DFT results

DFT-HSE06 gives the N_i× defect in cubic V6GeSb [Pm-3] (32-atom supercell) an electronic density of states near the Fermi level (within about 0.4 eV) of 0.489 states/eV per atom.
vdW-DF2 gives the monoclinic barium titanium oxide BaTiO3(001) surface [P2_1/m] (12.6-Å-thick slab) an E_vac − E_CBM of 2.12 eV. In experiments on BaTiO3 (phase not stated), the electron affinity is 3.82 eV (conduction band minimum relative to vacuum).
DFT-r2SCAN predicts that the Sb_i× defect in orthorhombic In2Ga6As3Sb5 [Fmm2] (32-atom supercell) has a largest atomic shift in the host crystal of 1.552 Å.
DFT-r2SCAN gives the F_O defect in rhombohedral ordered Ga0.5Al0.5O [R-3m] (substituted fraction x = 1/14) a unit cell dimension a of 2.807 Å, a c of 18.69 Å, an average distance from the dopant site to its 4 nearest neighbors of 2.095 Å and a relative variation of the volume per atom of 3.146 %.